Simulation summary

DFT (PBEsol) predicts that FeCoPtPd (Pmmm) has a lattice constant a of 3.703 Å, a lattice constant b of 3.749 Å, a lattice constant c of 3.757 Å, a density of 13.26 g/cm³ and a mean distance to the nearest neighbour of 2.635 Å.

r2SCAN meta-GGA predicts that Zr6RuRh (I4/mmm) (-3.6% biaxial strain in the (001) plane) has a lattice constant a of 4.492 Å, a lattice constant c of 15.58 Å, a density of 7.938 g/cm³, a mean distance to the nearest neighbour of 2.888 Å, a shortest distance from Zr to its first shell of neighbours of 2.807 Å and a longest distance from Zr to its first shell of neighbours of 3.925 Å.

r2SCAN meta-GGA gives InFe2Y2 (Cmmm, No. 65) (-1.6% isotropic strain within the (010) plane) a lattice constant a of 3.638 Å, a lattice constant b of 13.76 Å, a lattice constant c of 4.073 Å, a density of 6.584 g/cm³, a mean distance to the nearest neighbour of 2.577 Å and a shortest distance from Fe to its first shell of neighbours of 2.083 Å.

r2SCAN meta-GGA gives Al4Co5Ta (P4/mmm, No. 123) a lattice constant a of 2.795 Å, a lattice constant c of 15.04 Å, a density of 8.246 g/cm³ and a mean distance to the nearest neighbour of 2.455 Å.

HSE06 hybrid DFT predicts that Bi2Al3AgSe2 (P-4m2, No. 115) (under 3 GPa pressure) has a lattice constant a of 4.218 Å, a lattice constant c of 12.07 Å, a density of 5.912 g/cm³, a mean distance to the nearest neighbour of 2.551 Å, a shortest distance from Al to its first shell of neighbours of 2.456 Å and a longest distance from Al to its first shell of neighbours of 2.658 Å.

r²SCAN+D3(BJ) gives HfSe2 (Pnma, No. 62) a lattice constant a of 7.110 Å, a lattice constant b of 4.000 Å, a lattice constant c of 8.601 Å, a density of 9.136 g/cm³, a mean distance to the nearest neighbour of 2.751 Å and a shortest distance from Hf to another atom of 2.726 Å. In experiments on HfSe2 (P-3m1), the density is 7.46 g/cm³.

DFT (PBEsol) predicts that Mn2Y2CSi2 (C2/m, No. 12) (non-spin-polarized) has a lattice constant a of 10.50 Å, a lattice constant b of 3.836 Å, a lattice constant c of 6.765 Å, a density of 5.540 g/cm³ and a mean distance to the nearest neighbour of 2.157 Å.

r2SCAN meta-GGA gives Zr2Hf2CN3 (P3m1, No. 156) (under 4.5 GPa pressure) a lattice constant a of 3.166 Å, a lattice constant c of 10.92 Å, a density of 10.40 g/cm³, a mean distance to the nearest neighbour of 2.259 Å, a shortest distance from Zr to its first shell of neighbours of 2.263 Å and a longest distance from Zr to its first shell of neighbours of 2.333 Å.

r2SCAN meta-GGA gives MnNa2F6 (P-31m, No. 162) (non-spin-polarized) a lattice constant a of 5.299 Å, a lattice constant c of 4.496 Å, a density of 3.264 g/cm³ and a mean distance to the nearest neighbour of 1.912 Å.

r2SCAN meta-GGA predicts that TiCdK2O4 (I-4, No. 82) has a lattice constant a of 5.907 Å, a lattice constant c of 7.943 Å, a density of 3.625 g/cm³ and a mean distance to the nearest neighbour of 2.094 Å.

r2SCAN meta-GGA predicts that Sn2TiZrSe2 (P4mm, No. 99) (under 2 GPa pressure) has a lattice constant a of 3.908 Å, a lattice constant c of 8.185 Å, a density of 7.099 g/cm³, a mean distance to the nearest neighbour of 2.761 Å, a shortest distance from Ti to its first shell of neighbours of 2.724 Å and a longest distance from Ti to its first shell of neighbours of 2.966 Å.

r2SCAN meta-GGA gives Cu2Y2Li (P4/mbm, No. 127) a lattice constant a of 7.652 Å, a lattice constant c of 3.644 Å, a density of 4.854 g/cm³, a mean distance to the nearest neighbour of 2.813 Å, a shortest distance from Li to its first shell of neighbours of 3.047 Å and a longest distance from Li to its first shell of neighbours of 3.644 Å.